{"formula": "reaction Ni(CH2CHCH2)(Cp)* → Ni(CH2CHCH)(Cp)* + H* on Al/Ni-terminated NiAl(110) precovered with 22.4 Ni per nm²", "case": "0.94 nm² cell", "xc": "optB88-vdW//rev-vdW-DF2", "remark": "the same calculation in rev-vdW-DF2 missed its lab check on clean surfaces' barriers; the surface itself rearranges; the layer rearranges into a higher form than its reference, and a lower one may exist; only an estimate, as no saddle converged", "energy of the transition state relative to the gas-phase reactant [eV]": -2.64}
{"formula": "HfO2:Ba (6.25 cat%) in the monoclinic P21/c phase with compensating V_O on 3.12% of sites", "case": "clamped to the polar phase's (001) plane at -2% biaxial strain, in its own lowest orientation, one quasi-random Hf30Ba2O62 cell", "xc": "r2SCAN+rVV10", "remark": "the monoclinic phase is strongly distorted", "density [g/cm³]": 9.997, "effective polar phonon frequency [cm-1]": 296}
{"formula": "a-InGaZnO4", "case": "reaction Ga-O + CH3OH → Ga-OCH3 + H-O of one molecule with one Ga-O bond, at one 1.84 Å bond picked for a low transition state, with the attacked Ga bonded to 4 O, and the leaving O to 3 Ga at angles of 114° and 152° to the bond", "xc": "PBE0-D3(BJ) on r2SCAN+rVV10 geometries", "remark": "a learned potential made the glass; the attacked bond doesn't fully break; a higher saddle may lie on the way", "calculated gap of the cell at Γ (at the transition state) [eV]": 3.43}
{"formula": "Si(100)-(2×1), with one H on each dimer atom", "case": "reaction Si-H* + FeCp2 → Si-Fe(C5H5)* + CpH (ligand exchange on a hydrogen-ended surface), 1.18 nm² cell", "xc": "HSE06-D3(BJ)//r2SCAN+rVV10", "remark": "not checked against measurements; a spin crossing wasn't calculated", "activation barrier (from the adsorbed state) [eV]": 2.16, "transition-state energy (relative to the separated reactants) [eV]": 1.55, "reverse barrier (largest rise from a minimum to a saddle) [eV]": 0.17}
{"formula": "gaseous SO(OH)2", "case": "name: sulfurous acid", "xc": "G0W0@ωB97X-D3(BJ)//ωB97X-D3(BJ)", "remark": "not checked against measurements", "binding energy of occupied level 10 (counted from the highest, with levels of like energy grouped) [eV]": 23.1, "binding energy of occupied level 11 (counted from the highest, with levels of like energy grouped) [eV]": 31.7, "binding energy of occupied level 12 (counted from the highest, with levels of like energy grouped) [eV]": 32.9, "binding energy of occupied level 13 (counted from the highest, with levels of like energy grouped) [eV]": 35.1}
{"formula": "unsupported 8-cation-layer Hf0.5Zr0.5O2 (112) slab cleaved from the tetragonal P42/nmc phase", "case": "indexed on a 3.6 × 3.6 × 5.2 Å cell, Hf and Zr in alternate planes, with 2 × (O replaced by 2 F) on each face per 37 Å² cell", "xc": "LDA on r2SCAN+rVV10 geometries", "remark": "not checked against measurements; it may have no barrier to the lower form; only metastable", "surface energy (mean of both faces, relative to the crystal and free HF and H2O at 0 K) [J/m2]": -0.48, "energy relative to the bulk monoclinic (P21/c) phase and free HF and H2O at 0 K [meV per cation]": -52.5, "magnitude of the difference between its faces' vacuum levels [eV]": 0.01}
{"formula": "dried a-SiO2 slab with a free OH coverage of 1.4 nm⁻² and strained Si exposed at the surface", "case": "C atom (bonded to H and 2 C; C-C 1.37 to 1.44 Å) of intact adsorbed MgCp2, coverage 0.69 per nm²", "xc": "r2SCAN ΔSCF on r2SCAN+rVV10 geometries", "remark": "not checked against measurements; one small patch, and a learned potential made the glass; the surface is metastable, as it has a lower form; partly dissociated, with a bond stretched by over 18%; at best metastable, as a reacted form is lower", "core-level C 1s binding-energy shift (relative to C bonded to H, 2 C and Mg in gaseous MgCp2) [eV]": 1.31, "initial-state part of the C 1s shift (relative to C bonded to H, 2 C and Mg in gaseous MgCp2) [eV]": 2.05, "final-state (screening) part of the C 1s shift (relative to C bonded to H, 2 C and Mg in gaseous MgCp2) [eV]": -0.74}
{"formula": "Ge(100)-(2×1):H with one H per dimer atom", "case": "etch step (*Ge)2(*GeH)Ge• + CF4(g) → (*Ge)2(*GeH)GeF + CF3(g) (the dangling bond taking F from CF4), 1.28 nm² cell", "xc": "transition-state theory on RPBE//r2SCAN+rVV10", "remark": "r2SCAN+rVV10 missed its lab check on barriers; semilocal DFT tends to lower or remove radicals' barriers", "log10 of the rate of crossing the barrier in s⁻¹ (from the gas at 1 Torr, per free site, 25 °C)": -19.6, "log10 of the rate of crossing the barrier in s⁻¹ (from the gas at 1 Torr, per free site, 250 °C)": -9.6, "log10 of the rate of crossing the barrier in s⁻¹ (from the gas at 1 Torr, per free site, 600 °C)": -4.0}
{"formula": "N2H4(ads) → NH2NH(ads) + H(ads) on Rh(211) at a CH2CHCH2 precoverage of 2.8 nm⁻²", "case": "1.07 nm² cell", "xc": "RPBE//rev-vdW-DF2", "remark": "the layer rearranges into a higher form than its reference, and a lower one may exist", "reverse activation barrier from the separately adsorbed products [eV]": 0.79}
{"formula": "clean InP(110) surface", "case": "C atom (bonded to H and 2 O) of intact adsorbed HCOOH, coverage 0.68 per nm²", "xc": "PBEsol ΔSCF on r2SCAN+rVV10 geometries", "remark": "its lab check passed, but had no case like this; less sure, as electrons probably drifted into a level that the hole pulls down", "core-level C 1s binding energy (from the vacuum level of the adsorbate-free surface, calibrated to one measured line) [eV]": 293.24}
{"formula": "Co_i in a-SiCN:H ([H] = 21 at.%)", "case": "charge 0, mean over cells", "xc": "DD-PBE0 on r2SCAN geometries", "remark": "not checked against measurements; the glass is a bond-switching model; the guest binds to a flaw of the glass in some cells; charge or spin leaves the guest in some cells; an electronic state is unsure", "barrier to migrate 10 Å from its lowest site [eV]": 2.33}
{"formula": "WC", "sg": "P-6m2", "case": "fluorine atoms randomly occupying carbon lattice sites, 11.8 per 100 lattice sites, or 24% of the C sites", "xc": "PBEsol", "remark": "many defects may have changed form on relaxing", "shortest distance from F to the nearest F [Å]": 2.16, "shortest distance from F to the nearest C [Å]": 2.40, "shortest distance from F to the nearest W [Å]": 1.99, "shortest distance from C to the nearest C [Å]": 2.66, "shortest distance from C to the nearest W [Å]": 1.91, "shortest distance from W to the nearest W [Å]": 2.34}
{"formula": "NH-terminated TiN(111) (1 ML of NH on the sites of the next N layer)", "case": "Br atom (bonded to Hf; accepting an H bond from N; one of 4 alike) of intact adsorbed HfBr4, coverage 1.08 per nm²", "xc": "PBEsol ΔSCF on r2SCAN+rVV10 geometries", "remark": "not checked against measurements; an idealized termination", "core-level Br 3d5/2 binding-energy shift (relative to Br bonded to Hf in gaseous HfBr4, after adding the adsorbate-free surface's work function) [eV]": -5.37}
{"formula": "Cl substituting for Co at the coincidence interface of B20 CoSi(001) with Ti(0001)", "case": "one solute atom per 1.15 nm², matched at 6:15 surface cells, rotated by 0°, Ti strained by 3.4% and -0.5%", "xc": "r2SCAN", "remark": "this method missed its lab check; an idealized interface, with no sites tried inside the Ti; the partner has distorted; r2SCAN probably overstates its magnetism; a lower, rearranged form isn't counted; the host has moments that may be an artifact; the interface was relaxed in a higher electronic state; the conductor would break within itself first", "Rice-Wang change in the work of separation per solute atom (negative if embrittling) (solute on the Ti fracture surface) [eV]": -3.36, "change in the work of separation per area (solute on the Ti fracture surface) [J/m²]": -0.47}
{"formula": "3C-SiC", "sg": "F-43m", "case": "Ta substituting for Si, charge +1", "xc": "PBEsol (partly with r2SCAN force constants) + T-matrix", "remark": "not checked against measurements; the defect's scattering is probably a little low; a charged defect's resonance can depend on the cell's size; from a small supercell, whose images affect the defect strongly", "lowest resonant phonon-scattering frequency (sharp or broad, from the scattering phase shifts) [THz]": 3.8}
{"formula": "zinc-blende SiGe", "case": "Mn substituting for Si, an ordered alloy, charge +1, spin 1, about Td symmetry, nucleus: Ge with 4 Si at 2.40 to 2.41 Å, 6.07 Å from the atom with the most spin, mean of 12 alike", "xc": "PBEsol on HSE06 geometries", "remark": "may be spin-contaminated; the isotropic part lacks core polarization", "isotropic ⁷³Ge hyperfine coupling a [MHz]": -0.11, "axial ⁷³Ge hyperfine coupling b (A∥ = a + 2b) [MHz]": 0.42}